Formula	Space group	Case	Functional	Remark	Result
Cu6ScO8	Fm-3m	-	r²SCAN	-	volume 12.5 A^3/atom
KHgAs	P63/mmc	-	r²SCAN + SOC	The undoped crystal's own electrons and holes change the coefficient by 10 μV/K or more up to 10²⁰ per cm³ at 300 K, up to 10²⁰ at 600 K and up to 10²⁰ at 900 K, and the second set's often at heavier doping and lower temperature too. Those values, of which some even have their sign reversed, hang on the gap, and on giving electrons and holes the same relaxation time. r2SCAN usually makes a gap too narrow. HSE06 gives these bands a gap of 0.18 eV	undoped electrical conductivity over relaxation time at 300 K 1.9 ×10¹⁸ per Ω m s; undoped electrical conductivity over relaxation time at 600 K 5.9 ×10¹⁸ per Ω m s; undoped electrical conductivity over relaxation time at 900 K 11 ×10¹⁸ per Ω m s
AgMo3O6(PO4)2	P21/m	-	HSE	-	high-frequency dielectric constant 3.93; real part of the refractive index 1.98; optical birefringence 0.274; reflectance in the transparent region below the gap 0.109; electronic part of the polarisability (α_el) 30.3 Å³ per formula unit
lead(II) selenide	Cmcm	hole transport	HSE06 + SOC	-	Seebeck coefficient at 900 K and a carrier concentration of 1e+18 cm⁻³ 492 uV/K; Seebeck coefficient at 900 K and a carrier concentration of 1e+19 cm⁻³ 446 uV/K; Seebeck coefficient at 900 K and a carrier concentration of 1e+20 cm⁻³ 259 uV/K; Seebeck coefficient at 900 K and a carrier concentration of 1e+21 cm⁻³ 118 uV/K
Zr5CN4	R-3m	-	r²SCAN	-	electron–phonon mass-enhancement parameter λ 0.72; partial λ of the lowest three phonon branches relative to λ_tot 19 %; superconducting critical temperature T_c 9.5 K; T_c (anisotropic) 10 K; McMillan T_c 10 K; critical temperature T_c estimated with the Allen–Dynes equation 11 K
Ca2CrRuO6	C2/m	-	r²SCAN+U and HSE06	-	high-frequency dielectric constant 6.33; ionic permittivity 18.4; real part of the refractive index 2.52; optical birefringence 0.039; reflectance in the transparent region below the gap 0.186; electronic part of the polarisability (α_el) 16.9 Å³ per formula unit
TiGeSi	Cmcm	-	r²SCAN	-	root-mean-square displacement of titanium atoms along a at 298 K 0.060 Å; b-axis RMS displacement of Ti at 298 K 0.064 Å; rms displacement of Ti along c at 298 K 0.061 Å; root-mean-square displacement of germanium atoms along a at 298 K 0.067 Å; b-axis RMS displacement of Ge at 298 K 0.088 Å; rms displacement of Ge along c at 298 K 0.060 Å
GdPS	Pnma	temperature: 300 K	r²SCAN	-	frequency ω at which the normalized cumulative κ_L of 100 nm grains reaches 50% 77 cm-1; frequency ω at which the normalized cumulative κ_L of 100 nm grains reaches 90% 179 cm-1